| crystal | symmetry | system | method | remark | result |
|---|---|---|---|---|---|
| In2AlSb3 | P3m1 | - | r²SCAN+SOC | - | formation energy -0.24 eV/atom |
| Mg5TiAl2 | C222 | - | SOGGA | - | volume 19.4 Å³/atom |
| Cd2HgSTe2 | P3m1 | - | HISS | - | computed band gap 0.72 eV |
| Ba3MoO6 | C2/m | - | HISS+SOC | - | bulk modulus 105 GPa |
| KGdTe2 | R-3m | -0.8% uniaxial strain along [0001] | PBEsol | - | net magnetic moment 1.75 μB/atom |
| TiAg4Al | Cmmm | - | MACE-MPA-0 (machine-learned potential) | - | shear modulus (Hill average) 26.10 GPa; Young's modulus (Hill average) 71.85 GPa; Poisson's ratio (Hill average) 0.377; longitudinal speed of sound in a polycrystal 4.008 km/s; transverse speed of sound in a polycrystal 1.783 km/s; elastic Debye temperature 232.6 K |
| KIrS2 | R3m | -1.5% uniaxial strain along [0001] | PBEsol+SOC | without LO-TO splitting | highest zone-center phonon frequency 343 cm-1 |
| RbAlPH | P63mc | - | PET-OMAD-S (machine-learned potential) | - | shear modulus (Hill average) 24.18 GPa; Young's modulus (Hill average) 60.22 GPa; elastic constant C11 83.99 GPa; elastic constant C12 35.60 GPa; elastic constant C13 19.53 GPa; elastic constant C33 52.72 GPa |
| SrZnO2 | R-3m | - | PBEsol | - | lowest optical phonon at the zone centre (negative if imaginary) 117.5 cm⁻¹; mean electronic relative permittivity 3.451; long-wavelength refractive index (mean over directions) 1.858; birefringence (extraordinary less ordinary index) 0.158 |
| ordered AgTe0.5S1.5 | Cc | - | r2SCAN | - | static dielectric constant 12.4 |
| InB4NP4 | R3m | - | r2SCAN | - | hole mass (harmonic mean over directions) 0.405 m_e |
| Zr2V3Cr | R-3m | - | AM05 | - | volume 15.7 Å³/atom |
| Hf2ZrS2Se4 | P3m1 | - | vdW-DF-cx | doubtful: it includes the strain energy of another functional's geometry | formation energy -1.56 eV/atom |
| Nb2Pt | I4/mcm | at 12 GPa | r2SCAN | - | volume 16.9 Å³/atom |
| SrCu2O3 | Cmmm | at 10 GPa | PBEsol | doubtful | shortest distance from Cu to its first shell of neighbours 1.864 Å |
| ordered Mg0.6Hg0.4O | C2/m | - | r2SCAN | - | formation energy -1.76 eV/atom |